We ran DFT-r2SCAN on CoPd3 (P4/mmm) and found that its spectral reflectance R(λ) at 450 nm is 64 %, its spectral reflectance R(λ) at 550 nm is 67 %, its spectral reflectance R(λ) at 633 nm is 72 % and its spectral reflectance R(λ) at 650 nm is 72 %. We ran DFT-r2SCAN on orthorhombic Sc$_4$GaCBi (Cmcm, no. 63) and found that its spectral reflectance R(λ) at 450 nm is 45 %, its spectral reflectance R(λ) at 550 nm is 41 %, its spectral reflectance R(λ) at 633 nm is 45 % and its spectral reflectance R(λ) at 650 nm is 47 %.